With r2SCANh, we obtain for HfVO4 (space group P2/c) (remark: the magnetic order is undecided) a total magnetic moment per atom of 0.00 μ_B/atom.
As measured, SrMoO4 (I41/a) has a bulk modulus of 69.86 GPa (298 K, adiabatic, Hill average from single-crystal elastic constants, ultrasonic pulse). Calculations on scheelite-type SrMoO4 (space group I41/a) with r2SCAN, Reuss's bound at 300 K yield a r2SCAN Reuss-averaged bulk modulus at 300 K of 68.6 GPa.
With band alignment in G0W0 (on r2SCAN's bands), we obtain for a (010)-oriented surface of CsYCdSe3 (space group No. 63) a quasiparticle ionisation energy (IE) from G_0W_0 of 4.29 eV and an E_vac − E_CBM (G_0W_0) of 0.55 eV.
With r2SCAN, we obtain for pyrochlore Gd2Mo2O7 a density of 7.41 g/cm3, an energy relative to competing phases of 42 meV atom⁻¹, a cohesive energy of 6.40 eV atom⁻¹ and a density of states at the Fermi level of 0.22 per eV per atom.